Relaxed structures from a DFT study of interstitial O near the interface of Hf0.5Zr0.5O2/SiO2 on Si(001)

They can include metastable forms and reference structures, such as a clean host or a free molecule. Learned potentials proposed many of the starting structures, and made any amorphous part.

A periodic cell (H4Hf17O131Si122Zr16, charge +1, net moment 1 μB), relaxed in HSE06:
290
Lattice="10.8885 0 0 0 10.8885 0 1.0861 -0.355 38.0228" pbc="T T T"
O 8.521 2.809 0.051
O 2.891 2.725 0.178
O 8.344 8.124 0.239
Si 9.497 9.261 0.245
Si 4.062 3.851 0.265
Si 1.633 1.73 0.436
Si 2.046 7.054 0.371
Si 4.142 9.406 0.428
Si 7.425 1.666 0.46
Si 7.223 6.993 0.521
Si 9.573 3.951 0.594
Si 2.875 0.067 1.643
Si 5.71 2.78 1.637
Si 0.287 8.166 1.554
Si 8.518 0.017 1.693
Si 3.084 5.473 1.724
Si 5.67 8.226 1.771
Si 0.22 2.813 1.917
Si 8.375 5.472 1.865
Si 4.32 1.401 2.987
Si 9.843 6.86 3.048
Si 1.568 9.55 3.005
Si 6.988 4.101 3.127
Si 1.66 4.189 3.121
Si 4.384 6.821 3.131
Si 7.085 9.595 3.058
Si 9.802 1.338 3.155
Si 5.679 0.052 4.399
Si 8.391 2.727 4.45
Si 3.005 2.759 4.422
Si 2.951 8.207 4.402
Si 8.452 8.213 4.413
Si 0.283 -0.012 4.478
Si 0.27 5.516 4.466
Si 5.704 5.475 4.521
Si 1.642 1.393 5.788
Si 7.027 1.386 5.794
Si 4.323 4.109 5.823
Si 9.778 4.112 5.779
Si 1.616 6.87 5.804
Si 7.1 6.85 5.805
Si 9.785 9.546 5.814
Si 4.329 9.563 5.766
Si 8.404 0.027 7.14
Si 0.255 2.747 7.145
Si 5.701 8.206 7.147
Si 2.988 0.035 7.168
Si 5.69 2.751 7.166
Si 2.962 5.493 7.154
Si 8.435 5.468 7.175
Si 0.249 8.19 7.181
Si 4.349 1.398 8.53
Si 9.758 1.388 8.495
Si 1.605 4.134 8.498
Si 7.047 4.104 8.517
Si 4.338 6.832 8.508
Si 9.782 6.832 8.543
Si 1.613 9.551 8.514
Si 7.066 9.563 8.51
Si 11.094 -0.002 9.848
Si 5.727 0.04 9.88
Si 8.388 2.728 9.879
Si 2.99 2.802 9.853
Si 5.688 5.464 9.881
Si 11.137 5.462 9.894
Si 2.99 8.2 9.878
Si 8.402 8.193 9.893
Si 1.597 1.398 11.087
Si 9.724 4.109 11.211
Si 1.62 6.838 11.228
Si 7.024 6.834 11.238
Si 4.392 9.552 11.213
Si 7.058 1.374 11.299
Si 4.351 4.122 11.285
Si 9.739 9.553 11.278
Si 3.001 0.103 12.421
Si 11.093 2.671 12.454
Si 2.997 5.532 12.62
Si 8.372 5.478 12.597
Si 11.139 8.184 12.592
Si 8.357 -0.028 12.711
Si 5.707 2.744 12.675
Si 5.714 8.196 12.653
Si 1.56 4.061 13.722
Si 1.701 9.617 13.75
Si 4.309 1.328 13.949
Si 9.81 1.336 13.937
Si 9.761 6.832 13.95
Si 7.041 4.136 14.041
Si 4.282 6.936 14.063
Si 7.032 9.493 14.17
Si 2.645 2.533 15.086
Si 10.962 5.192 15.09
Si 0.584 0.189 15.172
Si 8.747 2.973 15.213
Si 3.306 8.791 15.238
Si 5.874 5.777 15.339
Si 5.125 10.416 15.253
Si 8.268 7.859 15.489
O 1.588 1.399 15.589
O 9.866 4.091 15.665
O 7.085 6.779 15.762
H 0.858 5.812 16.177
O 3.048 3.339 16.428
O 8.19 2.201 16.533
H 5.41 -0.042 16.649
O 11.23 10.253 16.563
O 5.135 5.421 16.739
O 2.514 8.667 16.692
O 8.931 8.113 16.968
Si 1.309 9.375 17.552
O 6.477 3.556 17.89
Si 7.863 2.731 18.034
Si 2.583 3.399 17.981
O 10.05 5.938 17.997
O 1.067 4.007 18.092
Si 5.321 4.654 18.146
Si 9.806 7.524 18.22
O 11.245 8.262 18.227
O 9.222 3.506 18.498
O 2.65 1.919 18.591
O 3.829 4.221 18.639
Si 10.501 4.52 18.665
O 1.989 10.279 18.698
O 7.458 1.528 19.001
O 5.945 5.568 19.32
Si 2.061 0.772 19.551
O 9.03 7.761 19.644
O 11.439 1.248 19.917
O 6.637 10.101 20.001
O 10.71 4.758 20.235
Si 7.514 0.563 20.289
O 9.107 0.261 20.471
Si 6.365 5.21 20.848
O 2.931 0.606 20.89
Si 10.373 1.026 21.087
O 7.811 4.564 21.123
Si 9.195 8.005 21.248
Hf 5.984 8.819 21.335
O 5.268 4.178 21.479
O 6.349 6.685 21.533
O 10.371 8.959 21.614
O 7.058 1.223 21.678
O 3.246 5.771 21.721
O 10.022 2.416 21.914
Zr 9.711 4.477 21.856
O 4.141 8.246 21.941
O 7.849 8.587 22.048
O 9.317 6.602 22.102
O 2.844 3.16 22.211
Si 3.88 4.38 22.247
O 1.549 7.703 22.198
O 11.019 0.286 22.377
Si 3.013 7.197 22.428
O 5.414 10.267 22.625
Hf 3.125 1.055 22.81
O 11.272 4.796 23.193
Zr 0.685 9.234 23.164
O 2.579 9.98 23.315
Zr 7.57 6.647 23.375
Hf 6.569 0.863 23.575
O 4.87 1.931 23.616
O 1.575 1.83 23.766
O 3.831 4.603 23.902
O 6.454 5.028 23.878
Hf 10.422 1.556 23.984
O 8.396 1.987 24.043
O 8.842 4.88 23.974
O 3.332 7.211 24.098
O 5.866 7.616 24.109
Hf 1.835 3.835 24.229
Zr 4.427 9.207 24.178
O 11.457 7.833 24.72
Zr 10.412 6.027 24.789
O 8.709 7.446 24.844
O 10.616 10.643 24.796
O 6.225 10.167 24.944
Hf 5.023 5.93 25.047
O 3.694 0.327 25.133
Zr 7.493 3.622 25.077
O 10.984 3.069 25.311
O 1.37 5.481 25.506
O 6.557 1.691 25.573
Zr 4.52 2.197 25.779
O 2.688 3.012 25.954
O 5.569 4.025 25.986
Hf 2.134 7.317 26.072
O 3.685 8.77 26.086
O 6.684 6.267 26.387
O 3.741 6.039 26.576
O 8.611 9.742 26.592
O 9.773 5.989 26.666
Hf 8.286 7.569 26.85
Hf 10.519 10.438 26.843
Zr 6.818 10.628 26.815
O 1.446 0.775 26.933
O 1.251 9.114 26.94
O 7.966 3.739 26.978
Zr 3.008 10.467 26.977
O 9.92 1.463 27.125
Hf 0.905 2.711 27.212
O 4.688 0.889 27.407
O 6.507 8.797 27.632
Zr 6.475 4.912 27.952
O 1.873 6.863 28.113
O 9.942 7.9 28.118
O 7.248 1.13 28.241
O 10.366 3.907 28.278
O 2.219 3.746 28.4
Hf 8.85 2.493 28.463
O 4.887 3.647 28.513
Zr 3.327 5.456 28.562
O 8.007 6.147 28.609
Hf 9.937 5.848 28.822
O 5.174 6.388 28.917
O 10.594 10.314 28.935
O 2.751 9.686 28.956
Zr 11.689 8.499 29.054
Zr 5.575 1.869 29.266
O 0.881 1.849 29.455
O 7.268 3.448 29.486
Hf 5.74 8.315 29.456
O 5.374 10.449 29.71
O 3.705 1.487 29.976
O 11.047 6.914 30.205
O 9.22 1.846 30.348
Hf 2.321 2.943 30.29
O 2.863 5.078 30.453
O 7.338 8.135 30.453
Hf 3.582 10.347 30.597
Zr 10.853 0.465 30.662
O 9.522 4.622 30.865
O 4.4 8.463 30.986
O 11.766 9.339 30.97
O 5.813 2.49 31.331
Zr 7.887 3.229 31.484
O 1.937 0.834 31.702
O 1.032 3.663 31.761
Si 7.688 8.385 32.003
O 3.474 3.363 32.146
Si 10.555 4.467 32.084
O 7.07 4.921 32.209
Hf 11.139 7.834 32.21
O 2.383 7.192 32.348
O 9.154 7.854 32.28
O 7.434 9.945 32.315
O 9.851 0.087 32.378
Si 4.797 2.585 32.598
Zr 2.487 5.165 32.553
O 7.78 1.691 32.715
O 11.207 5.791 32.724
O 3.204 9.828 32.789
O 6.508 7.588 32.874
Si 8.363 0.218 32.977
O 4.232 1.115 33.006
Hf 4.05 7.941 33.029
Si 2.729 0.458 33.088
O 4.732 5.951 33.062
O 9.768 3.566 33.217
Si 6.375 5.94 33.214
O 5.389 3.311 33.935
O 11.184 8.661 34.022
O 1.913 0.761 34.42
O 2.434 5.209 34.52
O 8.152 -0.016 34.59
O 7.173 5.829 34.639
Si 9.933 3.356 34.865
O 3.416 7.634 34.908
O 8.744 2.386 35.331
O 11.453 2.819 35.262
Si 5.068 2.78 35.448
O 9.284 7.387 35.369
O 3.442 2.541 35.455
O 9.561 4.802 35.483
Si 2.464 6.468 35.528
Si 10.764 8.092 35.451
Si 7.721 1.155 35.606
O 6.124 1.535 35.584
Si 1.929 1.917 35.561
Si 8.468 6.011 35.604
O 11.847 6.97 35.868
O 5.441 3.785 36.689
O 10.814 9.204 36.678
O 1.89 1.232 37.039
O 2.925 5.915 36.996
O 7.976 0.626 37.116
O 7.853 6.007 37.116
H 5.863 9.611 37.234
H 11.34 4.244 37.475
O 4.143 7.914 38.011

A periodic cell (H4Hf17O130Si122Zr16), relaxed in r2SCAN:
289
Lattice="10.8885 0 0 0 10.8885 0 1.0861 -0.355 38.0228" pbc="T T T"
O 2.966 2.703 0.184
O 8.332 8.104 0.211
Si 9.505 9.228 0.188
Si 4.093 3.884 0.253
Si 2.096 7.052 0.33
Si 7.513 1.73 0.416
Si 4.19 9.393 0.395
Si 1.755 1.654 0.486
Si 7.207 6.976 0.512
Si 9.698 4.049 0.569
Si 0.327 8.167 1.483
Si 8.613 0.063 1.622
Si 5.798 2.846 1.584
Si 2.977 0.036 1.673
Si 3.126 5.497 1.704
Si 8.402 5.476 1.839
Si 5.699 8.233 1.759
Si 0.276 2.791 1.861
Si 4.421 1.417 2.963
Si 9.897 6.873 3.009
Si 1.609 9.533 2.987
Si 7.132 9.641 3.003
Si 9.859 1.353 3.145
Si 7.049 4.112 3.136
Si 1.692 4.205 3.086
Si 4.421 6.833 3.132
Si 0.344 -0.004 4.449
Si 5.747 0.07 4.382
Si 8.443 2.73 4.439
Si 3.062 2.777 4.368
Si 0.312 5.529 4.436
Si 2.986 8.208 4.392
Si 8.502 8.243 4.354
Si 5.754 5.496 4.504
Si 4.374 9.579 5.743
Si 1.704 1.409 5.757
Si 7.08 1.398 5.795
Si 4.364 4.124 5.799
Si 9.827 4.129 5.764
Si 1.654 6.875 5.797
Si 7.153 6.883 5.776
Si 9.83 9.562 5.786
Si 8.457 0.037 7.124
Si 3.037 0.054 7.142
Si 0.311 2.762 7.116
Si 5.731 2.769 7.143
Si 3.006 5.503 7.135
Si 8.479 5.494 7.147
Si 5.748 8.225 7.121
Si 0.288 8.205 7.158
Si 4.393 1.418 8.517
Si 9.81 1.404 8.477
Si 1.649 4.147 8.488
Si 7.088 4.128 8.496
Si 4.382 6.849 8.489
Si 9.824 6.85 8.531
Si 1.655 9.57 8.493
Si 7.109 9.58 8.499
Si 11.141 0.016 9.833
Si 3.033 2.816 9.841
Si 5.77 0.061 9.861
Si 8.433 2.749 9.851
Si 0.288 5.478 9.877
Si 5.729 5.484 9.863
Si 3.03 8.218 9.853
Si 8.443 8.21 9.88
Si 1.637 1.417 11.085
Si 9.762 4.124 11.201
Si 1.659 6.856 11.213
Si 7.064 6.851 11.231
Si 4.427 9.577 11.196
Si 7.102 1.397 11.282
Si 4.393 4.142 11.276
Si 9.782 9.572 11.269
Si 3.039 0.119 12.413
Si 11.13 2.692 12.445
Si 8.409 5.491 12.587
Si 3.034 5.551 12.607
Si 5.747 8.222 12.631
Si 11.181 8.203 12.582
Si 8.399 -0.003 12.696
Si 5.751 2.763 12.663
Si 1.598 4.079 13.721
Si 1.734 9.639 13.754
Si 4.35 1.348 13.941
Si 9.845 1.361 13.939
Si 9.8 6.848 13.941
Si 7.077 4.155 14.046
Si 4.315 6.966 14.047
Si 7.065 9.519 14.155
Si 2.688 2.55 15.078
Si 11.003 5.215 15.089
Si 0.615 0.211 15.172
Si 8.784 2.995 15.217
Si 3.338 8.815 15.243
Si 5.899 5.808 15.316
Si 5.162 10.437 15.253
Si 8.299 7.883 15.461
O 1.631 1.416 15.596
O 9.911 4.111 15.683
O 7.118 6.799 15.763
H 0.912 5.846 16.162
O 3.098 3.351 16.424
O 8.229 2.218 16.541
H 5.448 -0.016 16.65
O 11.258 10.283 16.572
O 5.12 5.474 16.704
O 2.548 8.7 16.704
O 8.969 8.16 16.934
Si 1.337 9.406 17.563
O 6.505 3.631 17.824
Si 7.872 2.783 18.026
Si 2.612 3.419 17.972
O 10.063 5.965 17.952
O 1.088 4.021 18.057
Si 5.331 4.708 18.111
Si 9.826 7.554 18.191
O 11.272 8.283 18.227
O 9.24 3.539 18.506
O 2.686 1.947 18.603
O 3.85 4.261 18.629
Si 10.527 4.555 18.636
O 2.011 10.31 18.718
O 7.411 1.614 19.012
O 5.96 5.634 19.272
Si 2.086 0.807 19.573
O 9.021 7.79 19.599
O 0.568 1.297 19.907
O 6.619 10.167 19.988
O 10.763 4.827 20.198
Si 7.503 0.628 20.286
O 9.103 0.324 20.408
Si 6.375 5.285 20.803
O 2.942 0.643 20.921
Si 10.364 1.079 21.056
O 7.829 4.645 21.069
Si 9.212 8.073 21.197
Hf 5.981 8.9 21.342
O 5.282 4.241 21.43
O 6.354 6.769 21.476
O 10.405 9.031 21.503
O 7.075 1.266 21.692
O 3.255 5.824 21.655
Zr 9.736 4.536 21.814
O 10.009 2.473 21.877
O 4.127 8.309 21.889
O 7.873 8.668 22.012
O 9.352 6.679 22.069
O 2.864 3.202 22.185
Si 3.891 4.436 22.204
O 1.542 7.745 22.153
O 10.978 0.334 22.358
Si 3.011 7.244 22.377
O 5.35 10.374 22.604
Hf 3.185 1.119 22.844
Zr 0.675 9.285 23.12
O 11.307 4.838 23.151
Zr 7.588 6.717 23.325
O 2.562 10.036 23.331
Hf 6.539 0.926 23.595
O 4.901 2.043 23.633
O 1.578 1.861 23.74
O 6.454 5.105 23.795
O 3.824 4.69 23.852
O 8.852 4.917 23.914
Hf 10.413 1.599 23.963
O 8.384 2.026 24.026
O 5.864 7.691 24.037
O 3.324 7.262 24.054
Hf 1.864 3.863 24.193
Zr 4.415 9.266 24.16
O 11.461 7.866 24.677
O 10.602 -0.209 24.769
Zr 10.415 6.055 24.758
O 8.713 7.495 24.811
O 6.244 10.185 24.907
Zr 7.494 3.674 25.007
Hf 5.025 6.002 24.986
O 3.728 0.402 25.144
O 10.978 3.12 25.271
O 1.383 5.51 25.486
O 6.554 1.713 25.619
O 2.695 3.053 25.925
O 5.586 4.106 25.877
Zr 4.566 2.286 26.013
Hf 2.126 7.349 26.018
O 3.694 8.777 26.065
O 6.675 6.303 26.329
O 3.746 6.059 26.539
O 9.759 6.012 26.626
O 8.603 9.741 26.574
Hf 8.275 7.586 26.828
Hf 10.49 10.469 26.81
Zr 6.785 10.628 26.811
O 1.441 0.803 26.9
O 7.977 3.763 26.918
O 1.227 9.129 26.902
Zr 2.996 10.474 26.95
O 9.907 1.494 27.086
Hf 0.893 2.738 27.167
O 4.754 0.721 27.456
O 6.489 8.778 27.647
Zr 6.453 4.881 27.874
O 1.842 6.881 28.073
O 9.904 7.916 28.122
O 4.933 3.342 28.154
O 10.381 3.928 28.199
O 7.311 1.085 28.254
Hf 8.844 2.532 28.448
O 2.245 3.738 28.372
Zr 3.246 5.498 28.52
O 7.964 6.165 28.546
Hf 9.904 5.851 28.814
O 5.149 6.302 28.902
O 2.744 9.675 28.937
O 10.569 10.34 28.905
Zr 11.659 8.526 29.033
Zr 5.623 1.777 29.294
O 0.869 1.853 29.397
O 7.22 3.453 29.432
Hf 5.729 8.25 29.457
O 5.398 10.409 29.793
O 3.687 1.453 29.951
O 11.063 6.92 30.176
O 9.212 1.866 30.319
Hf 2.299 2.916 30.268
O 2.899 5.034 30.443
O 7.29 8.104 30.511
Zr 10.829 0.489 30.636
O 9.501 4.746 30.621
Hf 3.566 10.317 30.588
O 4.344 8.389 30.951
O 11.741 9.344 30.962
O 5.732 2.536 31.312
Zr 7.887 3.259 31.52
O 1.918 0.83 31.697
O 0.924 3.658 31.655
Si 10.411 4.467 31.948
O 6.965 4.976 32.084
Si 7.641 8.346 32.067
O 3.354 3.296 32.187
Hf 11.098 7.801 32.167
O 9.8 0.063 32.322
O 2.316 7.153 32.331
O 9.116 7.817 32.301
O 7.388 9.895 32.437
Zr 2.352 5.114 32.523
Si 4.734 2.58 32.587
O 7.641 1.639 32.7
O 11.119 5.754 32.663
O 3.181 9.8 32.772
O 9.424 3.614 32.866
Si 8.335 0.224 32.961
O 4.224 1.091 33.025
O 6.465 7.555 32.951
Hf 3.998 7.883 33
Si 2.715 0.438 33.077
O 4.673 5.913 33.074
Si 6.317 5.889 33.202
O 5.325 3.328 33.919
O 11.162 8.536 34.022
O 1.897 0.725 34.422
O 2.39 5.127 34.513
O 8.32 0.088 34.605
O 7.142 5.657 34.616
O 3.366 7.587 34.888
O 9.328 7.09 35.338
Si 5.08 2.803 35.442
Si 10.743 7.932 35.432
O 3.462 2.453 35.516
Si 2.464 6.389 35.516
Si 7.876 1.266 35.596
O 6.279 1.671 35.575
O 11.381 2.561 35.625
Si 8.402 5.795 35.631
Si 1.97 1.76 35.666
O 9.339 4.428 35.716
Si 9.754 2.867 35.85
O 11.851 6.864 35.925
O 10.748 9.113 36.601
O 5.42 3.837 36.669
O 2.992 5.861 36.975
O 8.063 0.644 37.101
O 2.054 0.981 37.094
O 7.768 5.974 37.132
H 5.922 9.625 37.218
H 11.489 4.412 37.508
O 9.708 2.6 37.694
O 4.185 7.918 37.939
